Computed values

Q: What does r2SCAN meta-GGA give for LaAu4In2 in I4/mmm?
A: The shortest Au–Au bond length is 2.80 Å, the shortest In–In bond length is 2.87 Å and the first-neighbor distance r(La–Au) is 3.10 Å.

Q: What does r2SCAN meta-GGA give for Y3TiPd12 in P4/mmm?
A: The mean net atomic charge of Y from Bader analysis is 1.73 e, the mean net atomic charge of Ti from Bader analysis is 1.59 e and the mean net atomic charge of Pd from Bader analysis is -0.56 e.